- [Ge(C9H6NO)(OH)3](aq), trigonal bipyramidal, singlet, ligand bound by 1 phenolic O and 1 ring N; ligand, in any protonation state: 8-hydroxyquinolinate: ωB97M-V/SMD//B3LYP-D4 with no outer waters partial charge on Ge from IAO population analysis 1.70 e, intrinsic atomic orbital charge on the 8-hydroxyquinolinate ligand -0.23 e, mean IAO partial charge on the OH ligands -0.49 e, most positive IAO partial charge among the hydrogen atoms 0.407 e